Computed values

- (001)-oriented orthorhombic NbPtGe surface [Pnma, No. 62], 3.7 Å film: PET-OMat-S (machine-learned potential) surface energy γ 1.51 J/m²
- VPt2S4Te2 [P-1]: vdW-DF near-Fermi-level density of states (DOS, window half-width ≈ 0.4 eV) 0.392 states/eV per atom, spin polarization ratio near the Fermi energy 58.27 %, maximum site-projected spin moment 1.579 μB
- SnTe2 [P-3m1], (0001) surface, 17.1 Å film: HISS near-Fermi-level density of states (DOS, window half-width ≈ 0.2 eV) 0.429 states/eV per atom
- Mo6Ag [Fmmm], (001) surface, 15.8 Å film: r2SCAN+SOC near-Fermi-level density of states (DOS, window half-width ≈ 0.2 eV) 0.690 states/eV per atom